DFT results

LAK + Landauer transport gives interstitial B at the Σ11 (113)[1-10] symmetric tilt grain boundary in L12 Al3Sc (1.81 solute atoms per nm²) (remark: the same calculation in r2SCAN missed its lab check on pure metals' clean boundaries; may not be converged) a specific resistance added to the clean boundary's of -0.26 fΩ m², a specific resistance of 1.51 fΩ m², a mean electron reflection probability of 46.3 % and a Landauer conductance per area of 0.3065 ×10¹⁵ S/m². rev-vdW-DF2 predicts that SiHF3/TaSi2(10-12) (Si-terminated) (remark: some starts fell apart, so it may be short-lived) has a zero-point energy change on adsorption of 0.02 eV, a net Bader charge on the adsorbate of -0.05 e, a work function change on adsorption (one adsorbate per 1.53 nm²) of 0.07 eV and a highest harmonic wavenumber of the adsorbate of 2295 cm-1. r²SCAN predicts that Ni vacancy in NiAl (Pm-3m) (remark: not checked against measurements) has a migration volume of 6.2 Å³, a Vineyard attempt frequency of 42 THz and a magnitude of the saddle's imaginary frequency of 5.0 THz. ωB97M-V/SMD//B3LYP-D4 with no outer waters gives the aqueous conversion of [Ce(C2O4)(OH)(H2O)4] (distorted capped trigonal prismatic, doublet, ligand bound by 2 carboxyl O) to [Ce(C2O4)(OH)(H2O)5] (dodecahedral, doublet, ligand bound by 2 carboxyl O) (balanced by liquid water; ligand, in any protonation state: oxalate) (remark: not checked against measurements; a structure keeps a stray imaginary mode) a standard Gibbs energy change at 25 °C of 4.7 kJ/mol. HSE06-D3(BJ)//r2SCAN+rVV10 gives the reaction AsH3 → AsH2* + H* on bare (100)-oriented Si surface reconstructed into a p(2×2) pattern of tilted dimers (1.18 nm² cell) (remark: r2SCAN+rVV10 missed its lab check on barriers; a lower path may exist) an activation barrier (from the adsorbed state) of 0.31 eV and a transition-state energy (relative to the separated reactants) of -0.88 eV. r²SCAN predicts that the asymmetric 51.7° grain boundary (6 -8 5)/(2 0 -1) (Σ25) in CsCl-type RuAl has a radius of the largest interstitial hole, to the nearest nucleus of 2.13 Å. BEEF-vdW on rev-vdW-DF2 geometries gives an ordered monolayer of the carboxylic acid C9H18O2 (R-COOH → RCOO* + ½ H2, R = octyl) on bare Mo(110) (4.09 molecules per nm², 2 per cell) (remark: not checked against measurements; a carboxylate has bent over, and binds through its carbon too) a reaction energy per molecule (from the uncoated surface and the gas, negative if favourable) of -2.18 eV. r2SCAN+rVV10 gives a surface O atom (bonded to Si, and to C of the adsorbate; 0.4 Å below the adsorbate-free surface's top heavy atom) beside reacted CF2 (inserted into a surface Si-O bond) on amorphous SiO2 with 4.1 OH per nm² (coverage 0.69 per nm²) (remark: one small patch, and a learned potential made the glass; the surface is metastable, as it has a lower form; other products may be lower) a bond length O-Si of 1.63 Å and a bond length O-C (to the adsorbate) of 1.38 Å. ωB97M-V//ωB97X-D3(BJ) predicts that the gas-phase dissociative electron attachment e⁻ + SiH2(OEt) → SiH(OEt)⁻ + H (remark: not checked against measurements) has a thermochemical threshold energy at 0 K of 1.91 eV. r2SCAN-D4//ωB97X-D3(BJ) gives the gas-phase dissociation AlMe2(CH2tBu) → AlMe2 + CH2tBu (remark: not checked against measurements) a bond dissociation energy at 0 K of 3.08 eV. rev-vdW-DF2 with HSE06 band edges gives the point defect Ir_Zn in ZnInGaO4 (R3m, rhombohedral) (with the pure elements as reservoirs) (remark: not checked against measurements) a formation energy with Fermi level in mid gap of 3.08 eV and a most stable charge with Fermi level in mid gap of 2 e. optB88-vdW//rev-vdW-DF2 predicts that atomic oxygen adsorbed on IrAl(110) exposing both Al and Ir atoms (remark: the same calculation in rev-vdW-DF2 missed its lab check) has a formation energy (against H2O(g) and H2(g)) of -0.53 eV. RPBE//rev-vdW-DF2 gives cyclo-CH2CH2CH2CHCHCH_ads at the W(110) surface (remark: the same calculation in rev-vdW-DF2 missed its lab check) a formation energy (against CH4(g) and H2(g)) of 5.90 eV. HSE06 on r2SCAN geometries predicts that Si3Ge (P-4m2) doped with phosphorus to 1.5×10²¹ atoms/cm³ (occupying 4.17% of the Si sites) (ordered alloy, periodic array of neutral dopants, site beside 4 Si, at the undoped r2SCAN lattice, site symmetry -42m, no spin-orbit coupling) (remark: not checked against measurements; another form is close in energy, and other methods may prefer it) has an energy of the conduction valley at 0.33 of the way from Γ to Z relative to the band edge (undoped host) of 0.180 eV and a change on doping in the energy of the conduction valley at 0.33 of the way from Γ to Z relative to the band edge of -0.051 eV. r²SCAN predicts that an In atom (neighbours O at 2.09, 2.10, 2.10, 2.18 and 2.24 Å; nearest metal Ga at 3.06 Å; 2.33 Å from the defect) at an O vacancy (charge +1; the missing O was bonded to 3 In; nearest metals In at 1.9 Å, In at 2.1 Å, In at 2.3 Å, In at 3.4 Å and In at 3.4 Å) in In-Ga-O in the amorphous phase (In:Ga at. ratio 2:1) (remark: not checked against measurements; a learned potential made the glass; this method's Ga and In couplings were 30 to 70% too small in two measured radicals; the isotropic part lacks core polarization; this form is never the stable one in HSE06) has an isotropic ¹¹⁵In hyperfine coupling of 80.9 MHz, a principal ¹¹⁵In hyperfine value (smallest in size) of 78.5 MHz, a principal ¹¹⁵In hyperfine value (middle in size) of 79.2 MHz and a principal ¹¹⁵In hyperfine value (largest in size) of 84.8 MHz. rev-vdW-DF2//r2SCAN+rVV10 predicts that MoCl5 adsorbed on a full inhibitor layer of ethanol (bound by EtOH + OH* → C2H5O* + H2O; 4.7 per nm²), less one molecule per cell, on amorphous Ta2O5 with 4.7 OH per 100 Å² of surface (1.27 nm² cell) (remark: not checked against measurements; it binds more strongly between the inhibitors; one patch of a glass that a learned potential made; the slab has a lower form) has a molecular adsorption energy (negative if bound) of -0.95 eV. PBEsol on HSE06 geometries gives the point defect Fe_Ti in rutile TiO2 (charge +1, spin 3/2, about C2v symmetry, nucleus: O with 1 Fe at 1.77 Å and 2 Ti at 2.11 Å, 1.77 Å from the atom with the most spin) (remark: this charge is never the stable one; the ground state is unsure) an isotropic ¹⁷O hyperfine coupling a of -2.69 MHz, an axial ¹⁷O hyperfine coupling b (A∥ = a + 2b) of 7.17 MHz, a quadrupole coupling eQVzz/h of ¹⁷O of -6.17 MHz and a net spin on the atom (in its Voronoi cell) of 0.161 electrons. rev-vdW-DF2 predicts that CH3CH2CH3 adsorbed on Si-terminated C49-TiSi2(021) (axes a < c < b) (remark: this method missed its lab check on binding energies) has a harmonic free energy of adsorption at 10 Pa (200 °C) of 0.78 eV, a harmonic free energy of adsorption at 10 Pa (300 °C) of 0.98 eV and a harmonic free energy of adsorption at 10 Pa (400 °C) of 1.19 eV. r²SCAN gives an O atom (neighbours Ga at 1.90 Å (which has 4 O), Ga at 1.93 Å (3 O), Zn at 2.12 Å (5 O), In at 2.48 Å (6 O); 2.84 Å from the defect) at an O vacancy (charge +1; the missing O was bonded to 1 In and 2 Ga; nearest metals Ga at 1.7 Å, In at 2.1 Å, Ga at 2.6 Å, Ga at 2.6 Å and Ga at 3.4 Å) in amorphous In-Ga-Zn oxide (In:Ga:Zn = 2:3:1) (remark: not checked against measurements; a learned potential made the glass; this form is never the stable one in HSE06) an isotropic ¹⁷O hyperfine coupling of -77.0 MHz, a principal ¹⁷O hyperfine value (smallest in size) of -62.0 MHz, a principal ¹⁷O hyperfine value (middle in size) of -62.0 MHz and a principal ¹⁷O hyperfine value (largest in size) of -106 MHz. harmonic transition-state theory on rev-vdW-DF2 gives the reaction CH3CH* → CH2CH* + H* on Si-terminated ZrSi2(021) (axes c < a < b) (remark: this method missed its lab check on barriers) a log10 of the forward rate constant in s⁻¹ (200 °C) of 8.6, a log10 of the forward rate constant in s⁻¹ (300 °C) of 9.3, a log10 of the forward rate constant in s⁻¹ (400 °C) of 9.7 and a log10 of the backward rate constant in s⁻¹ (300 °C, per site at unit coverages) of 5.5. ωB97M-V//PBE0-D3(BJ) predicts that the gas-phase reaction B(OiPr)3 → BH(OiPr)2 + Me2CO (remark: not checked against measurements) has an activation enthalpy at 298 K (one step) of 270.9 kJ/mol, a Gibbs energy of activation at 298 K and 1 bar (one step) of 268 kJ/mol, a Gibbs energy of activation at 500 K and 1 bar (one step) of 265 kJ/mol and a Gibbs energy of activation at 700 K and 1 bar (one step) of 262 kJ/mol. ωB97X-D3(BJ) predicts that the transition state of the gas-phase ligand exchange SiH3N(CH3)2 + AlH3 → SiH4 + AlH2(N(CH3)2) (singlet path) has a Al-N distance (forming bond) of 1.89 Å and a Al-N Mayer bond order (forming bond) of 0.70. RPBE ΔSCF on r2SCAN+rVV10 geometries predicts that a C atom (bonded to 3 H and N; C-N 1.41 Å; one of 2 alike) of intact adsorbed SiMe2(NMe2)2 on 0.25 ML O(hcp)/Ru(0001)-(2×2) (coverage 0.99 per nm²) (remark: not checked against measurements) has a core-level C 1s binding-energy shift (relative to C bonded to 3 H and N in gaseous SiMe2(NMe2)2, after adding the adsorbate-free surface's work function) of -0.82 eV. harmonic transition-state theory on optB88-vdW//rev-vdW-DF2 gives CHNH(a) → CH(a) + NH(a) at the Si-terminated Mo3Si(110) surface (remark: the same calculation in rev-vdW-DF2 missed its lab check on barriers) a log10 of the forward rate constant in s⁻¹ (200 °C) of 4.0, a log10 of the forward rate constant in s⁻¹ (300 °C) of 5.6, a log10 of the forward rate constant in s⁻¹ (400 °C) of 6.8 and a log10 of the backward rate constant in s⁻¹ (300 °C, per site at unit coverages) of 1.6. transition-state theory with Eckart tunneling on r2SCAN-D4//ωB97X-D3(BJ) predicts that the oxygen-transfer redox reaction Pt(CH3)2(g) + N2O(g) → PtO(CH3)2(g) + N2(g) (remark: the same calculation in ωB97M-V missed its lab check on rates) has a log10 of the rate constant in cm³ molecule⁻¹ s⁻¹ (100 °C, high-pressure limit) of -23.5, a log10 of the rate constant in cm³ molecule⁻¹ s⁻¹ (200 °C, high-pressure limit) of -21.2, a log10 of the rate constant in cm³ molecule⁻¹ s⁻¹ (300 °C, high-pressure limit) of -19.6 and a log10 of the rate constant in cm³ molecule⁻¹ s⁻¹ (400 °C, high-pressure limit) of -18.5. HSE06 on r2SCAN+rVV10 geometries gives HfO2, antipolar o-phase (Pbca), Si on 6.25% of cation sites, 3.12% of O sites vacant and uncompensated (stress-free, one quasi-random Hf30Si2O62 cell) (remark: not checked against measurements) a calculated band gap (counting any defect levels) of 2.28 eV. r²SCAN gives a gallium dangling bond back-bonded to three arsenic atoms near the interface of HfO2 with the (110) surface of GaAs (1.0 Å into the GaAs from interface 1, the upper (110) face of GaAs against HfO2, total charge 0, reaction: Ga• + H2 → Ga-H + H) (remark: one path at one site in one model; the H2 is bound to the site; the released atom ends up bonded, not free; the products have a lower arrangement; not checked against measurements) a reverse barrier of 0.41 eV and a reaction energy (final less initial state) of 0.31 eV. B3LYP-D4/C-PCM predicts that the second transition state in the aqueous cleavage of the Si-O bond of Si(OH)-O at a corner of the prism Si6O9, on the edge between its two triangles, whose other corners bear H (a cluster model of SiO2) by water (3 further explicit waters, in pure water, associative path; at this point: 2 H transfers) has a Si-O distance (bond to the leaving group) of 1.684 Å and a magnitude of the imaginary frequency of 613 cm-1. rev-vdW-DF2 gives solid Mo(C5H4tBu)2Cl2 (molecular crystal, space group P21) (remark: this method missed its lab check on differences between like compounds; this functional's sublimation energies depend on the pseudopotentials) a static sublimation energy (no vibrations) of 161.3 kJ/mol, a sublimation enthalpy at 298 K of 155.5 kJ/mol, an energy to separate the crystal into unrelaxed molecules of 172.7 kJ/mol and an energy change of a free molecule on relaxing from its shape in the crystal of -11.4 kJ/mol. GGA-PBEsol predicts that an anatase TiO2 supercell of 24 formula units with 2 Ti replaced by In and 1 O vacancy (lowest arrangement found, stress-free, space group Pmm2, the ideal anatase cell's axes a ≤ b) (remark: the same calculation in PBEsol on the r2SCAN+rVV10 structure missed its lab check) has an optical permittivity along a of 6.52, an optical permittivity along b of 6.19 and an optical permittivity along c of 5.95. LDA gives (Si, Sn) co-doped monoclinic HfO2 (P21/c) with 3.12% Si and 3.12% Sn on the cation sites (stress-free, one quasi-random Hf30SiSnO64 cell) (remark: not checked against measurements) a mean optical permittivity of 4.94. ωB97M(2)//PBE0-D3(BJ) gives the gas-phase reaction Ir(acac)3 + H2O → Ir(OH)(acac)2 + Hacac (acac: acetylacetonato) (remark: not checked against measurements) a reaction enthalpy at 298 K of 181.4 kJ/mol.